Computed values

Task: estimate the transition-state theory on CCSD(T)//PBE0-D3(BJ) result for the gas-phase reaction SiMe3(NEt2) + H2O → SiMe3(OH) + HNEt2 (remark: not checked against measurements; the barrier from the reactants' complex may be much higher).
Answer: lg(k′/s⁻¹) at 200 °C and 100 Pa coreactant partial pressure, pseudo-first-order -8.3, lg(k′/s⁻¹) at 300 °C and 100 Pa coreactant partial pressure, pseudo-first-order -6.5 and lg(k′/s⁻¹) at 400 °C and 100 Pa coreactant partial pressure, pseudo-first-order -5.3